[DFT-r2SCAN] N_O near the interface of an a-SiO2 layer on a-InGaZnO4 (model #2), 6.4 Å into the amorphous InGaZnO4 from interface 1 (remark: one site in one model; shallow levels aren't counted; includes a wider rearrangement of the stack; a more oxidized form may be more stable): stable charge state at the VBM of amorphous InGaZnO4 = 5 e